Simulation summary

Formula, Case, Method, Remark, ¹⁷O quadrupole coupling constant (C_Q) [MHz]
amorphous indium-gallium oxide (1:2 In:Ga), "O atom (bonded to 1 In and 2 Ga at 1.86 to 2.13 Å), pristine structure from quench run 8", r2SCAN with semicore states, such values missed their lab check; a learned potential made the glass, 5.36
amorphous In-Ga oxide (In:Ga = 2:1), "O atom (bonded to 3 In and 1 Ga; 3.91 Å from the defect) at an O vacancy (charge 0; the missing O was bonded to 2 In and 1 Ga; nearest metals Ga at 1.7 Å, In at 1.9 Å, In at 2.4 Å, In at 3.0 Å and Ga at 3.1 Å)", HSE06 on r2SCAN geometries, such values missed their lab check; a learned potential made the glass, 1.78
amorphous Ga-Zn oxide (Ga:Zn = 1:2), "O atom (bonded to 2 Ga and 1 Zn at 1.82 to 1.93 Å), defect-free, quenched sample 6", r2SCAN with semicore states, such values missed their lab check; a learned potential made the glass, 5.26
"In-Ga-Zn oxide (amorphous, 2:3:1 metal atomic ratio)", "O atom (bonded to 1 Ga and 2 Zn; 2.96 Å from the defect) at interstitial H (charge +1; as a hydroxyl; nearest metals Ga at 2.4 Å, Ga at 2.5 Å, Ga at 2.6 Å, In at 2.8 Å and Zn at 2.8 Å)", LAK on r2SCAN geometries, such values missed their lab check; a learned potential made the glass, 3.82